Within B3PW91, a barium atom occupying a rubidium lattice site (Ba_{Rb}) (10-fold site) in Rb4SSe (R-3m, No. 166) (1 in 16) (remark: doubtful) is found to have a net spin moment of the cell of 1 μB. Within r²SCAN, a barium atom occupying a rubidium lattice site (Ba_{Rb}) in F5NiRb2 (P4/mmm, No. 123) (1 in 8) is found to have a net spin moment of the cell of 5 μB and a largest spin moment on one atom of 1.143 μB. Within PBEsol, Fe substituting for Zn in wurtzite ZnTe (P63mc) (25% Fe) (remark: doubtful: the moment doesn't fit the electron count, so bands are partly filled on this k-mesh) is found to have a net spin moment of the cell of 3.555 μB and a largest spin moment on one atom of 3.058 μB. Within LDA, an aluminum atom occupying an iron lattice site (Al_{Fe}) in FeRh2Se4 (P-1, No. 2) (1 in 4) (remark: doubtful: the moment doesn't fit the electron count, so bands are partly filled on this k-mesh) is found to have a net spin moment of the cell of 3.355 μB and a largest spin moment on one atom of 2.916 μB. Within mTASK, an iridium atom occupying a zinc lattice site (Ir_{Zn}) in wurtzite-stannite Cu2GeS4Zn (Pmn2_1, No. 31) (1 in 4) is found to have a net spin moment of the cell of 1 μB and a largest spin moment on one atom of 0.635 μB. Within r²SCAN, a strontium atom occupying a potassium lattice site (Sr_{K}) (6-fold site) in K3NO3 (I4cm, No. 108) (4.17% Sr) is found to have a net spin moment of the cell of 1 μB and a largest spin moment on one atom of 0.104 μB. V substituting for Mo in 2H-MoTe2 (P63/mmc) (1 in 8) was studied in r2SCAN+rVV10 (remark: doubtful: the moment doesn't fit the electron count, so bands are partly filled on this k-mesh), where its net spin moment of the cell equals 0.896 μB and its largest spin moment on one atom equals 0.881 μB. A neutral I vacancy (5-fold site) in Rb2PdI6 (I4/m) (36-atom cell) was studied in PBEsol+SOC, where its net spin moment of the cell equals 0.938 μB, its largest spin moment on one atom equals 0.271 μB and its largest orbital moment on one atom, in size equals 0.009 μB.